GGA-PBEsol run on GaCr6P [Pm-3] finished: volume = 11.2 Å³ per atom
LDA run on Fe3N8 [R-3m], spin-parallel state finished: volume = 8.6 Å³ per atom